Calculated properties

We ran rVV10 on HfZrSe2Te2 (P-3m1) (+1% biaxial strain in the (0001) plane, other dimensions held) and found that its calculated band-gap energy is 0.00 eV.

When orthorhombic Ni₂CuAl₃ (Cmmm, No. 65) (at 10 GPa) is calculated with r2SCAN meta-GGA, the frequency of the lowest Γ-point optical mode (negative values denote imaginary frequencies) is 97.27 cm-1.

We ran WC on tetragonal Rh₅Au₄ (I4/mmm, No. 139) and found that its calculated band-gap energy is 0.00 eV.

When MgHg2Zn2Se5 (I-4m2) is calculated with r2SCAN meta-GGA, the frequency of the lowest Γ-point optical mode (negative values denote imaginary frequencies) is 12.54 cm-1.

When tetragonal Ti₃Ru₂Ir (P4/mmm, No. 123) is calculated with r2SCAN meta-GGA, the E_f is -0.87 eV atom⁻¹.

We ran HSE06 hybrid DFT on Ba3Sb2 (P-3m1) and found that its calculated band-gap energy is 0.71 eV.

We ran HISS+SOC on YTi2InC (P4/mmm) and found that its near-Fermi-level density of states (DOS, window half-width ≈ 0.2 eV) is 0.547 states/eV per atom.

When trigonal Ca₂CN₂F₂ (P3̄m1, No. 164) is calculated with r2SCAN meta-GGA (remark: without LO-TO splitting), the highest-frequency Γ mode without LO–TO splitting is 2180 cm-1.

When monoclinic Sc₆Sn₂SiTe₃ (C2/m, No. 12) is calculated with GGA-PBEsol (remark: without LO-TO splitting), the highest-frequency Γ mode without LO–TO splitting is 305 cm-1.

When Ca2In3Sn (Cm) is calculated with HSE06 hybrid DFT, the E_f is -0.45 eV atom⁻¹.

We ran DFT-LDA on cubic LiRh₂Al (Fm3̄m, No. 225) and found that its calculated band-gap energy is 0.00 eV.

When CsLaSTe (R3m) is calculated with GGA-PBEsol, the E_f is -1.67 eV atom⁻¹.